First-principles data

Task: estimate the r²SCAN result for rhombohedral CoV2RuO6 (R3) (biaxially strained by +1% in the (0001) plane) (remark: doubtful: the run may have ended in a false, metastable or unconverged electronic or spin state).
Answer: net magnetic moment μ 0.37 μ_B/atom

Q: What does PBEsol give for rhombohedral CrTiCN (R3m) (+2% equibiaxial strain in (0001), other strain components zero) (remark: not the ground state)?
A: The net magnetic moment μ is 0.47 μ_B/atom.

Q: What does r²SCAN give for SrV2Nb2O9 (Aea2)?
A: The net magnetic moment μ is 0.00 μ_B/atom.

Task: estimate the LDA result for VSnSe4 (P-3m1) (+2.25% biaxial strain in the (0001) plane).
Answer: net magnetic moment μ 0.19 μ_B/atom